According to r2SCAN's bands with HSE06's correction to the gap (without spin-orbit coupling), K3Au3P2 (R-3m) (temperature: 300, carriers: electrons, doping: 19) has a calculated bandgap used in the calculation of 1.71 eV. According to r2SCAN's bands with HSE06's correction to the gap (without spin-orbit coupling), samarium oxysulfide (Sm2O2S) (P-3m1) (temperature: 300, carriers: holes, doping: 19) (remark: 4f levels left out) has a calculated bandgap used in the calculation of 3.96 eV. According to r2SCAN's bands with HSE06's correction to the gap (without spin-orbit coupling), magnesium monoxide (MgO) (Fm-3m) (temperature: 300, carriers: electrons, doping: 19) has a calculated bandgap used in the calculation of 6.56 eV. According to r2SCAN's bands with HSE06's correction to the gap (without spin-orbit coupling), cubic rubidium magnesium hydride (temperature: 300, carriers: holes, doping: 19) has a calculated bandgap used in the calculation of 3.24 eV. According to r2SCAN's bands with HSE06's correction to the gap (without spin-orbit coupling), Rb2ScInO4 (P2/m) (temperature: 300, carriers: electrons, doping: 19) has a calculated bandgap used in the calculation of 4.37 eV. At the r2SCAN's bands with HSE06+D3's correction to the gap (without spin-orbit coupling) level, SrS2 (I4/mcm) (temperature: 300, carriers: holes, doping: 19) shows a calculated bandgap used in the calculation of 2.34 eV. At the r2SCAN's bands with HSE06's correction to the gap (without spin-orbit coupling) level, Li2ThN2 (P-3m1) (temperature: 300, carriers: holes, doping: 19) shows a calculated bandgap used in the calculation of 3.27 eV.